DFT results

Compound  Symmetry  System  Method  Remark  Result
(100) tetragonal Rh4Zn3Sb surface  I4/mmm, #139  6.5 Å thin film  HSE06 hybrid DFT  doubtful: it includes the strain energy of another functional's geometry  surface formation energy 1.59 J m-2
orthorhombic Ca4Co3NiO4  Fmmm, #69  -  GGA-PBEsol  -  formation energy per atom -1.38 eV atom⁻¹